Calculated properties

| Formula | Case | Method | Remark | Total electron-impact ionization cross section at 50 eV [Å²] | Total electron-impact ionization cross section at 70 eV [Å²] | Total electron-impact ionization cross section at 100 eV [Å²] | Total electron-impact ionization cross section at 200 eV [Å²] | Total electron-impact ionization cross section at 500 eV [Å²] | Total electron-impact ionization cross section at 1000 eV [Å²] |
|---|---|---|---|---|---|---|---|---|---|
| gaseous In(Me-amd) | name: (N,N'-dimethylacetamidinato)indium | binary-encounter-Bethe (BEB) theory on Hartree-Fock orbitals with an ωB97M-V threshold | not checked against measurements | 17.5 | 18.5 | 18.1 | 14.6 | 8.73 | 5.35 |
| gaseous SiHMe2 | name: hydridodimethylsilicon | binary-encounter-Bethe (BEB) theory on Hartree-Fock orbitals with an ωB97M-V threshold | not checked against measurements | 9.58 | 9.86 | 9.34 | 7.12 | 4.04 | 2.42 |
| gaseous AlMe(SiMe3) | name: methyl(trimethylsilyl)aluminium | binary-encounter-Bethe (BEB) theory on Hartree-Fock orbitals with an ωB97M-V threshold | not checked against measurements | 18.7 | 19.1 | 18.0 | 13.6 | 7.71 | 4.60 |
| gaseous Cu(nacnac)(CO) | name: carbonyl(N,N'-dimethyl-2,4-pentanediiminato)copper | binary-encounter-Bethe (BEB) theory on Hartree-Fock orbitals with an ωB97M-V threshold | not checked against measurements; Hartree-Fock's electronic state may differ from DFT's | 23.1 | 25.3 | 25.5 | 21.5 | 13.4 | 8.35 |